DFT results

* rhombohedral perovskite KNbO3: DFT-r2SCAN (remark: doubtful) electron effective mass 0.78 electron masses
* InZnSiN3 [Cc, monoclinic], under biaxial strain of +1.2% in the (001) plane: DFT-PBEsol electron effective mass 0.22 electron masses
* GeSc4Te7 [P-3m1, trigonal]: LAK electron effective mass 0.66 electron masses
* InGaAl2Se6 [Cm, monoclinic]: DFT-r2SCAN electron effective mass 0.28 electron masses
* TlPbI3 [Pm-3m]: DFT-PBEsol electron effective mass 0.16 electron masses
* ScGa4Al3N8 [Pm]: mBJ electron effective mass 0.31 electron masses
* Pb2HfTiO6 [P4mm, tetragonal]: DFT-PBE (remark: doubtful) electron effective mass 0.87 electron masses
* Ga5AlP6 [P3m1, trigonal]: DFT-PBEsol (remark: doubtful) electron effective mass 0.32 electron masses
* 4H-SiC [P6_3mc, hexagonal], biaxially strained by +1.5% in the (0001) plane, cell otherwise fixed: revPBE electron effective mass 0.35 electron masses; vs lab value: unstrained SiC (4H, P63mc): electron mass = 0.36 m_e (conductivity)
* Mg2ZnO3 [C2/m, monoclinic]: DFT-PBE electron effective mass 0.29 electron masses
* monoclinic HfO2 [P2_1/c, monoclinic]: DFT-PBEsol electron effective mass 1.26 electron masses
* CsHgAs3O6 [R3], +1% biaxial strain in the (0001) plane: DFT-PBEsol electron effective mass 1.08 electron masses